Calculated properties

Compound  System  Method  Remark  ZPE-uncorrected reaction energy (electronic energies only) [eV]  Reaction free energy ΔG(T = 200 °C, pi = 1 bar for each gas) [eV]  Reaction free energy ΔG(T = 300 °C, pi = 1 bar for each gas) [eV]  Reaction free energy ΔG(T = 400 °C, pi = 1 bar for each gas) [eV]
the reaction Mo(CH2CHCH2)Cp(CO)2(g) + 3 CH3OH(g) → Mo(s) + 8/3 CH3CHCH2(g) + 3 HCHO(g) + 2 CO(g)  -  rev-vdW-DF2  this method missed its lab check, putting depositions too far uphill  4.05  0.70  0.10  -0.50
overall reaction RuO₄(g) + (8/3) NH₃(g) = Ru(s) + (4/3) N₂(g) + 4 H₂O(g)  -  r2SCAN+rVV10//rev-vdW-DF2  this method missed its lab check, putting depositions too far uphill  -4.53  -5.84  -6.10  -6.35
reaction Rh(acac)(cod)(g) + 53/4 O2(g) → Rh(s) + 13 CO2(g) + 7 H2(g) + 5/2 H2O(g)  acac: acetylacetonate, cod: 1,5-cyclooctadiene  optB88-vdW//rev-vdW-DF2  this method missed its lab check, putting depositions too far uphill  -52.20  -58.08  -59.09  -60.13
deposition reaction IrH(CO)₄ + 4 H₂O → Ir + 4 CO₂ + 9/2 H₂ (solid Ir, all other species gaseous)  -  RPBE//rev-vdW-DF2  this method missed its lab check, putting depositions too far uphill  -0.20  -2.36  -2.67  -2.99